First-principles data

GaN(0001) surface with 3/4 of the topmost Ga atoms terminated by NH2 and the remaining 1/4 by NH3, surface N atom (bonded to 3 H and Ga; donating 2 H bonds to N, donating an H bond to O; 0.1 Å below the adsorbate-free surface's top heavy atom) beside reacted acetic acid (split into C2H3O2 (with no bond to the surface) and H (on N)), coverage 0.95 × 10¹⁴ cm⁻² by PBEsol ΔSCF on r2SCAN+rVV10 geometries (remark: its lab check passed, but had no case like this; the slab has an unscreened polarization field; the slab's own field lowers the top's lines by roughly 0.2 eV against the substrate's; other products may be lower) -> N 1s BE (vs. E_vac of the adsorbate-free surface, one-point calibration to experiment) 403.31 eV, ΔEB(N 1s) relative to the substrate line 2.16 eV
bare β-Si3N4(10-10), surface N atom (bonded to 3 Si; 2.0 Å below the adsorbate-free surface's top heavy atom; one of 2 alike) beside intact adsorbed acetic acid, coverage 0.76 per nm² by PBEsol ΔSCF on r2SCAN+rVV10 geometries (remark: its lab check passed, but had no case like this; at best metastable, as a reacted form is lower; a bond of the surface opens) -> N 1s BE (vs. E_vac of the adsorbate-free surface, one-point calibration to experiment) 403.32 eV, ΔEB(N 1s) relative to the substrate line -0.34 eV
a-InGaZnO4 functionalized with OH at 6.9 groups/nm², N atom (bonded to 2 C and In, and to Ga of the surface; one of 2 alike) of intact adsorbed In(NMe2)3, coverage 0.86 × 10¹⁴ cm⁻² by r2SCAN ΔSCF on r2SCAN+rVV10 geometries (remark: its lab check passed, but had no case like this; one small patch, and a learned potential made the glass; the surface is metastable, as it has a lower form) -> N 1s BE (vs. E_vac of the adsorbate-free surface, one-point calibration to experiment) 403.90 eV
TiN(111), with a full layer of NH in the places of the next N, surface N atom (bonded to 3 Ti, and to Mg of the adsorbate; level with the adsorbate-free surface's top heavy atom) beside the adsorbed product of the step N-H* + MgCp2 → N-Mg(C5H5)* + CpH, coverage 1.08 per nm² by RPBE ΔSCF on r2SCAN+rVV10 geometries (remark: its lab check passed, but had no case like this; an idealized termination; the product may have lower forms) -> BE(N 1s) relative to the Fermi edge with single-line experimental calibration 395.73 eV, ΔEB(N 1s) relative to the substrate line -1.48 eV
hydroxylated monoclinic HfO2(-111), with 2.3 terminal OH and 2.3 bridging OH per nm², N atom (in C10H24N3W; bonded to C and W) of the adsorbed product of the step O-H* + W(NtBu)2(NMe2)2 → O-W(NtBu)2(NMe2)* + HNMe2, coverage 0.76 per nm² by PBEsol ΔSCF on r2SCAN+rVV10 geometries (remark: its lab check passed, but had no case like this; the product may have lower forms) -> N 1s BE (vs. E_vac of the adsorbate-free surface, one-point calibration to experiment) 402.51 eV
clean (0001) surface of ruthenium, N atom (bonded to 2 C and Hf, and to Ru of the surface; one of 3 alike) of intact adsorbed Hf(NEt2)4, coverage 0.63 × 10¹⁴ cm⁻² by r2SCAN ΔSCF on r2SCAN+rVV10 geometries (remark: its lab check passed, but had no case like this) -> BE(N 1s) relative to the Fermi edge with single-line experimental calibration 398.51 eV
amorphous SiO2 with 4.1 F per nm², N atom (bonded to C and Mo; one of 2 alike) of intact adsorbed Mo(NtBu)2(NMe2)2, coverage 0.69 per nm² by HSE06 ΔSCF on r2SCAN+rVV10 geometries (remark: its lab check passed, but had no case like this; one small patch, and a learned potential made the glass; the surface is metastable, as it has a lower form) -> N 1s BE (vs. E_vac of the adsorbate-free surface, one-point calibration to experiment) 403.30 eV